First-principles data

- cubic Pt3La [Pm-3m, no. 221]: DFT-r2SCAN density 16.08 g cm⁻³, cohesion energy 6.12 eV atom⁻¹, DOS at the Fermi level 0.583 per eV per atom
- AgPd3S4 [P42/m]: DFT-r2SCAN density 6.29 g cm⁻³, energy relative to competing phases 23 meV atom⁻¹, cohesion energy 3.72 eV atom⁻¹, DOS at the Fermi level 0.27 per eV per atom